Simulation summary

Formula  System  Theory  Perpendicular kinetic energy E_⊥ of SiHBr at 13.53 fs [eV]  Perpendicular kinetic energy E_⊥ of SiHBr at 26.5 fs [eV]  Perpendicular kinetic energy E_⊥ of SiHBr at 39.7 fs [eV]  Perpendicular kinetic energy E_⊥ of SiHBr at 57.3 fs [eV]  Perpendicular kinetic energy E_⊥ of SiHBr at 74.9 fs [eV]  Perpendicular kinetic energy E_⊥ of SiHBr at 96.9 fs [eV]
initially bare Si(100), with buckled dimers (p(2×2)), then modified (added HBr: 5.1 per nm²)  recoil ejection of SiHBr from the surface, kick along the outward normal to the group SiHBr as a whole, which has 2 Si-Si bonds to the surface and whose Si lies 2.12 Å below the highest atom, 1.18 nm² cell at 0 K, one trajectory after a recoil of 10.37 eV  r2SCAN molecular dynamics  9.37  7.65  6.01  4.27  3.33  2.64